Compound; Space group; System; Functional; Remark; Surface energy γ [J m⁻²]
niobium molybdenum nitride Nb2MoN3; Cmcm, orthorhombic; (100) surface plane, slab thickness = 4.4 Å; LDA; -; 3.02
3C-AlN; -; (110) surface plane, slab thickness = 4.7 Å; WC; -; 2.51
L12-ordered Au3Ag; -; (111) surface plane, slab thickness = 9.4 Å; optB86b-vdW; doubtful: it includes the strain energy of another functional's geometry; 1.12
magnesium cadmium zinc oxide MgCdZn2O4; Amm2, orthorhombic; (010) surface plane, slab thickness = 12.0 Å; LDA; doubtful: it includes the strain energy of another functional's geometry; 2.63
nickeline (NiAs); -; (11-20) surface plane, slab thickness = 9.1 Å; PBEsol; doubtful: it includes the strain energy of another functional's geometry; 1.11
cobalt palladium silicide CoPdSi2; P21, monoclinic; (001) surface plane, slab thickness = 13.8 Å; PET-OMat-S (machine-learned potential); -; 1.07
hafnium tin oxide HfSnO4; P21/c, monoclinic; (010) surface plane, slab thickness = 7.2 Å; PBE; doubtful: it includes the strain energy of another functional's geometry; 1.21
HfZrC2; P4/nmm; (100) surface, 8.2 Å film; PET-OMAD-S (machine-learned potential); -; 3.57
silver phosphide AgP2; P21/c, monoclinic; (001) surface plane, slab thickness = 10.9 Å; r2SCAN+D4; doubtful: it includes the strain energy of another functional's geometry; 1.23
AuBi2; Fm-3m; (111) surface, 16.4 Å film; PW91; doubtful: it includes the strain energy of another functional's geometry; 0.39
CrB-type YGe; -; (001) surface plane, slab thickness = 11.9 Å; PBEsol; doubtful: it includes the strain energy of another functional's geometry; 1.24
TaVC; P3m1; (11-20) surface, 4.5 Å film; r2SCAN; doubtful: it includes the strain energy of another functional's geometry; 3.47
Sr2HfSnO6; I4/m; (100) surface, 5.8 Å film; PBE; -; 0.95
Al2Ti intermetallic; Fm-3m, cubic; (111) surface plane, slab thickness = 7.1 Å; PBEsol; doubtful: the cells may differ in a second way, such as a distortion that only some of them made, so their differences needn't come from the stated change; 0.89
As1 In3 N1 P1; Imm2, orthorhombic; (100) surface plane, slab thickness = 4.0 Å; PBE; doubtful: it includes the strain energy of another functional's geometry; 0.45
LiFeP; P4/nmm; (100) surface, 7.3 Å film; LDA; doubtful: it includes the strain energy of another functional's geometry; 1.97
magnesium cadmium zinc oxide MgCdZnO3; P3m1, trigonal; (11-20) surface plane, slab thickness = 9.4 Å; LDA; doubtful: it includes the strain energy of another functional's geometry; 1.64
zirconium niobium carbide Zr3NbC4; R-3m, rhombohedral; (11-20) surface plane, slab thickness = 4.9 Å; SevenNet-0 (machine-learned potential); -; 3.10
Heusler LiPd2Ge; Fm-3m, cubic; (110) surface plane, slab thickness = 6.4 Å; PBEsol; -; 1.03
tetragonal HfO2; -; (100) surface plane, slab thickness = 5.4 Å; revPBE; doubtful: it includes the strain energy of another functional's geometry; 1.53
lithium silver fluoride LiAgF4; P21/c, monoclinic; (001) surface plane, slab thickness = 12.1 Å; PBEsol; -; 0.19
platinum nickel silicide PtNiSi2; Pmn21, orthorhombic; (100) surface plane, slab thickness = 5.2 Å; SevenNet-0 (machine-learned potential); -; 1.06
indium gallium phosphide In4GaP5; Imm2, orthorhombic; (100) surface plane, slab thickness = 4.1 Å; PBEsol; -; 0.58
Hg3 Se2 Te3 Zn2; R3m, rhombohedral; (11-20) surface plane, slab thickness = 4.5 Å; PBE; -; 0.08